Calculated properties

Within MACE-MPA-0 (machine-learned potential), Nb2Mn3Si in R-3m is found to have a Voigt–Reuss–Hill shear modulus of 73.61 GPa, a Hill Young's modulus E_H of 194.9 GPa, an elastic stiffness constant C11 of 301.3 GPa, an elastic stiffness constant C12 of 159.5 GPa, an elastic stiffness constant C13 of 111.2 GPa and an elastic stiffness constant C33 of 300.2 GPa.

Within DFT (PBEsol), LuH2S2Cl in P21/m is found to have a Debye temperature Θ_D from the average sound velocity of 191.3 K.

NaPtPS4 in I4/mcm was studied in MACE-MPA-0 (machine-learned potential), where its cell volume per atom equals 24 Å³ per atom.

Within DFT (PBEsol), rhombohedral TaV₅C₃ in R3 is found to have an incompressibility of 238 GPa.

orthorhombic Mo₂Ru₃Ir₂Rh in Amm2 was studied in r2SCAN+SOC, where its calculated energy gap equals 0.0 eV.

Within HISS, tetragonal YLuPSbO₈ in I4̄m2 (with the lattice vectors of YLuPAsO₈) is found to have a calculated energy gap of 6.3 eV.

orthorhombic W₂Co₃Al in Cmmm was studied in DFT (PBEsol) (remark: without LO-TO splitting), where its highest Γ-point phonon frequency equals 436 cm^-1.

CaFe2Si2 in I4/mmm (-2% uniaxial strain along [100]) was studied in HSE12, where its calculated energy gap equals 0.0 eV.

Within HSE06+D3(BJ), La2SeSAt2 in Cm is found to have a calculated energy gap of 3.0 eV.

Within HSE06 hybrid DFT, MoNiCu in I4mm is found to have a calculated energy gap of 0.0 eV.

Within MACE-MPA-0 (machine-learned potential), orthorhombic NbSi in Cmcm is found to have a formation energy per atom of -0.6 eV atom⁻¹.

trigonal Na₂LiRhH₆ in P3̄m1 was studied in r2SCAN+D3(BJ)-ATM, where its formation energy per atom equals -0.5 eV atom⁻¹.